Crystal, Symmetry, Method, Shear modulus [GPa], Elastic modulus (E) [GPa], experiment
NbZn2Ga, No. 123, r²SCAN+rVV10, 92, 229, -
Mg2Au, No. 62, r²SCAN, 24, 63, -
Mn2FePb3, No. 65, r²SCAN, 30, 77, -
LiFeO2, No. 92, r²SCAN+U, 34, 91, -
Tb2Co2Al, No. 71, r²SCAN, 30, 79, -
double perovskite Ba2LuNbO6, -, r²SCAN, 94, 234, -
Lu7Ta8SbO32, C2, r²SCAN, 71, 182, -
A15 Nb3Sn, Pm-3n, LDA, 39, 109, "Young's modulus 130 GPa (A15, polycrystal, 300 K, reacted layer, about 1-2 at.% Cu, slightly Sn-poor, vibrating reed)"
low-pressure Mg3BN3, -, GGA-PBEsol, 36, 98, -
Heusler Fe2TiSi, -, r²SCAN+rVV10, 175, 428, -
Ti4CO, No. 109, r²SCAN, 107, 272, -
Ba4Ni2Zn, No. 164, GGA-PBEsol, 10, 26, -